First-principles data

DFT (r2SCAN) gives Ta_Al in YAG (YAG) (at the 16a Wyckoff position with 6 O nearest neighbours, average distance 1.92 Å) (remark: the spin is unsure) a unpaired electrons (charge +2) of 0.0, a unpaired electrons (charge +1) of 1, a unpaired electrons (charge -1) of 1, a local moment on the Ta atom (charge +1, in its PAW sphere) of 0.72 μB and a local moment on the Ta atom (charge -1, in its PAW sphere) of 0.63 μB. scalar-relativistic r2SCAN gives an isolated system of one neutral silver atom and one neutral barium atom (pair potential normalized to the Coulomb repulsion of the bare nuclei, lowest electronic state obtained) (remark: not checked against measurements) a screening function (0.8 Å apart) of 0.0151, a screening function (0.9 Å apart) of 0.0107, a screening function (1 Å apart) of 0.00744, a screening function (1.1 Å apart) of 0.00515, a screening function (1.2 Å apart) of 0.00359 and a screening function (1.3 Å apart) of 0.00252. RPBE//rev-vdW-DF2 predicts that the reaction Al(N(CH3)2)2(CH3)* → Al(N(CH3)2)(CH3)* + N(CH3)2* on Al-terminated Al3Ti(110) (remark: this method puts whole depositions too far uphill) has a reaction energy (each species adsorbed separately) of -0.17 eV. DFT (LDA) predicts that planar-constrained hexagonal h-ZnO with 66.7% of the cations replaced by Mg (in-plane lattice fixed to that of wurtzite (0001) at -1% biaxial strain, one Mg32Zn16O48 special quasirandom structure) (remark: not checked against measurements) has an energy relative to the wurtzite film of 199.6 meV per formula unit. r2SCAN+rVV10//rev-vdW-DF2 gives the reaction Mo(NH)F6* → Mo(NH)F5* + F* on Mo/N-terminated β-Mo2N(001) (remark: the same calculation in rev-vdW-DF2 missed its lab check; may include the slab's own magnetism) an activation barrier from the adsorbed reactant of 0.17 eV. r2SCAN+rVV10 predicts that P42/nmc-phase ZrO2 whose cation sites are 3.12% Nb and whose anion sites are 1.56% N (0 GPa, Zr31NbO63N quasirandom supercell, single configuration) has an effective coordination number of Nb of 4.4, a mean bond length of Nb of 1.953 Å, an effective coordination number of Zr of 6.7, a mean bond length of Zr of 2.155 Å, an effective coordination number of O of 3.3 and a mean bond length of O of 2.151 Å. r2SCAN+rVV10 predicts that Ru_3 cluster on bare TaN(100) with a distorted cubic structure of the substrate (most stable configuration found, no reaction with the surface) (remark: this method missed its lab check; the slab's magnetism may be an artefact; a soft, vacancy-free slab, unlike the real crystal) has an energy per atom relative to the bulk metal of 1.76 eV and a binding energy per atom against free atoms (positive if bound) of 4.91 eV. hybrid DFT (HSE06) predicts that Li on Al's site in alpha-Al2O3 (R-3c) (in its lowest form at each charge) (remark: the supercell may bias an open shell's anisotropy; not checked against measurements) has a transition level above the valence band top at a hydrostatic volume change of -1.5% (-1/-2) of 1.477 eV, a transition level above the valence band top at a hydrostatic volume change of +1.5% (-1/-2) of 1.458 eV, a transition level above the valence band top at -2% biaxial strain in the (001) plane (-1/-2) of 1.431 eV, a transition level above the valence band top at +2% biaxial strain in the (001) plane (-1/-2) of 1.311 eV, a transition level above the valence band top at -1% strain under uniaxial stress along [100] in the most favourable orientation (-1/-2) of 1.461 eV and a transition level above the valence band top at +1% strain under uniaxial stress along [100] in the most favourable orientation (-1/-2) of 1.439 eV. r2SCAN + Boltzmann transport with a constant relaxation time gives tetragonal YNiB4 (I4/mmm, tetragonal) (structure optimized with r2SCAN) (remark: this method missed its lab check on Hall coefficients for a constant mean free path; a component's sign depends on the scattering that is assumed) an ordinary weak-field Hall coefficient at 295 K (negative if electron-like) (field along a) of 2.28 ×10⁻¹⁰ m³/C, an ordinary weak-field Hall coefficient at 295 K (negative if electron-like) (field along c) of -12.1 ×10⁻¹⁰ m³/C and an ordinary weak-field Hall coefficient at 295 K (negative if electron-like) (averaged over directions) of -2.52 ×10⁻¹⁰ m³/C. rev-vdW-DF2//r2SCAN+rVV10 gives SnCl4 on an unpassivated Si(100) wafer surface, p(2×2) with buckled dimers (coverage 0.85 per nm², reacted: split into SnCl2 (on Si) and 2 × Cl (on Si), 2 Sn-Cl bonds opened) (remark: the same calculation in r2SCAN+rVV10 missed its lab check; other products may be lower) a reactive adsorption energy from the gas (negative if exothermic) of -5.17 eV. PBEsol on HSE06 geometries predicts that Mg_Sn in rutile tin dioxide (P42/mnm, tetragonal) (charge +1, spin 3/2, about Cs symmetry, nucleus: Mg with 6 O at 1.96 to 2.22 Å, part of the defect, 2.18 Å from the atom with the most spin) (remark: a lower, rearranged state exists; the ground state is unsure; not a gapped ground state in this method) has a quadrupole coupling eQVzz/h of ²⁵Mg of 6.93 MHz and a net spin on the atom (in its Voronoi cell) of -0.009 electrons. LAK gives substitutional O_N in a TiN(111)/o-Hf0.5Zr0.5O2/TiN(111) stack (1.2 Å deep in the electrode from interface 1, site with 6 Ti nearest neighbours, areal density 6.3×10¹³ cm⁻²) (remark: one site in one model) a Bader charge of the O atom of -1.49 e.